First-principles data

Task: estimate the MACE-MPA-0 (machine-learned potential) result for MoRuIrO6 [P-3m1, #164] (P-3m1 site ordering, fraction of unlike pairs = 33%) (remark: not the ground state).
Answer: Voigt–Reuss–Hill shear modulus 113.9 GPa, Young's modulus E in the Hill approximation 304.1 GPa, frequency of the highest optical mode at Γ in the computed cell 540.3 cm^-1, energy per atom referenced to the P3m1 atomic arrangement -8.294 meV per atom, Poisson's ratio from the Hill-averaged bulk and shear moduli 0.335 and polycrystalline longitudinal elastic wave velocity v_l 7.217 km s⁻¹

Q: What does MACE-MPA-0 (machine-learned potential) give for Ce2NiRh5B2 [I4/mmm]?
A: The mean atomic volume is 14.8 Å³ per atom.

Task: estimate the LAK result for AgCNTe [Pnnm, #58].
Answer: strong-absorption edge at α = 10 × 10⁴ cm⁻¹ 2.994 eV, reflectance (589 nm) 17.55 %, index of refraction at 589 nm 2.441, k at 589 nm 0.017, index of refraction at 193 nm 1.698 and k at 193 nm 0.875

Task: estimate the LDA result for SnPtS4 [P3m1].
Answer: harmonic average of the effective mass of holes over crystal directions 1.050 mₑ

Task: estimate the PET-OMat-S (machine-learned potential) result for HgPbZn8Se6Te4 [C2, #5].
Answer: mean atomic volume 28.1 Å³ per atom

Q: What does HISS give for 1T-TiTe2 [P-3m1] (+0.5% uniaxial strain along [11-20])?
A: The D(E) averaged from about 0.2 eV below to about 0.2 eV above E_F is 0.238 states/eV per atom and the avg. Fermi velocity v_F is 4.509 10⁵ m/s.

Task: estimate the r²SCAN result for Ti6CrCo5 [Cmmm, #65].
Answer: net magnetic moment μ 0.25 μB/atom

Task: estimate the GGA-PBEsol result for TiRh4Zn2Ge [P4/mmm] (P4/mmm order with 67% unlike pairs).
Answer: D(E) averaged from about 0.4 eV below to about 0.4 eV above E_F 0.401 states/eV per atom and energy difference ΔE with respect to the P4/mmm arrangement having 100% dissimilar-atom pairs 22.33 meV per atom